Computed values

compound	case	method	remark	quadrupole coupling C_Q of ¹⁷O [MHz]
low-density amorphous structure of InGaZnO<sub>4</sub> at 5.53 grams per cubic centimetre	O atom (bonded to 1 Ga and 2 Zn; 2.97 Å from the defect) at an O vacancy holding two H (charge 0; as two H on metals; the missing O was bonded to 2 In and 2 Zn; nearest metals In at 2.0 Å, Zn at 2.2 Å, In at 2.3 Å, Zn at 2.5 Å and Zn at 3.5 Å)	HSE06 on r²SCAN geometries	such values missed their lab check; a learned potential made the glass	3.93
amorphous In-Ga-Zn-O (In:Ga:Zn = 1:2:1)	O atom (bonded to 1 In, 1 Ga and 1 Zn; 2.66 Å from the defect) at an O vacancy holding one H (charge +1; as H on metal; the missing O was bonded to 3 In and 1 Ga; nearest metals In at 1.9 Å, In at 2.5 Å, In at 2.6 Å, Ga at 2.7 Å and Zn at 3.0 Å)	HSE06 on r²SCAN geometries	such values missed their lab check; a learned potential made the glass; includes a lasting rearrangement of the glass	5.84